Compound; Symmetry; Method; Result
TiSi2N4; No. 164; r2SCAN+rVV10; formation energy -1.39 eV per atom
CoSbO4; P-421m; r2SCAN+U; "density 6.24 g/cm³; energy above competing phases 63 meV/atom"